First-principles data

We ran r²SCAN on diffusion of Mo along the Σ3 (111) symmetric tilt grain boundary with a [1-10] tilt axis in bcc W (remark: this method missed its lab check) and found that its energy of Mo in the substitutional position above its ground-state configuration there is 0.00 eV, its energy of the Mo_W–v_W pair above the most favourable Mo configuration there is 1.35 eV and its Mo interstitial(cy) energy relative to the Mo ground-state configuration there is 0.95 eV.